clean silicon (001) surface with a 2×1 reconstruction, neutral Sn atom on Si's site, 2.36 nm² surface cell by HSE06-D3(BJ)//r²SCAN+rVV10 (remark: r2SCAN+rVV10 missed its lab check) -> segregation energy from the ninth atomic layer to the top atomic layer (negative if favourable) -0.91 eV, segregation energy from the ninth atomic layer to the second atomic layer (negative if favourable) -0.26 eV, segregation energy from the ninth atomic layer to the third atomic layer (between the dimer rows) (negative if favourable) -0.32 eV, segregation energy from the ninth atomic layer to the third atomic layer (under a dimer row) (negative if favourable) 0.02 eV, segregation energy from the ninth atomic layer to the fourth atomic layer (between the dimer rows) (negative if favourable) -0.25 eV, segregation energy from the ninth atomic layer to the fourth atomic layer (under a dimer row) (negative if favourable) 0.17 eV
clean germanium (001) surface with a 2×1 reconstruction, neutral As atom on Ge's site, 1.28 nm² surface cell by HSE06-D3(BJ)//r²SCAN+rVV10 (remark: r2SCAN+rVV10 missed its lab check) -> segregation energy from the ninth atomic layer to the top atomic layer (negative if favourable) -0.95 eV, segregation energy from the ninth atomic layer to the second atomic layer (negative if favourable) -0.57 eV, segregation energy from the ninth atomic layer to the third atomic layer (between the dimer rows) (negative if favourable) -0.24 eV, segregation energy from the ninth atomic layer to the third atomic layer (under a dimer row) (negative if favourable) -0.55 eV, segregation energy from the ninth atomic layer to the fourth atomic layer (between the dimer rows) (negative if favourable) -0.24 eV, segregation energy from the ninth atomic layer to the fourth atomic layer (under a dimer row) (negative if favourable) -0.48 eV
H/Si(001)-(2×1), neutral P atom on Si's site, 2.36 nm² surface cell by RPBE//r²SCAN+rVV10 (remark: r2SCAN+rVV10 missed its lab check) -> segregation energy from the ninth atomic layer to the top atomic layer (negative if favourable) 0.25 eV, segregation energy from the ninth atomic layer to the second atomic layer (negative if favourable) 0.01 eV, segregation energy from the ninth atomic layer to the third atomic layer (between the dimer rows) (negative if favourable) 0.24 eV, segregation energy from the ninth atomic layer to the third atomic layer (under a dimer row) (negative if favourable) -0.07 eV, segregation energy from the ninth atomic layer to the fourth atomic layer (between the dimer rows) (negative if favourable) 0.15 eV, segregation energy from the ninth atomic layer to the fourth atomic layer (under a dimer row) (negative if favourable) -0.08 eV